Computed values

| formula | space group | case | functional | average volume per atom [A^3/atom] |
|---|---|---|---|---|
| Sn3GeO8 | P2 | -1% uniaxial strain along [010] | DFT-PBE | 11.9 |